DFT results

Q: What does PBE+D3(BJ) give for an atomically thin sheet of InGaSeTe (space group Cm) (2-layer slab)?
A: The theoretical bandgap energy is 0.90 eV.

Task: estimate the PW91 result for fluorite-type CoSi2.
Answer: theoretical bandgap energy 0.00 eV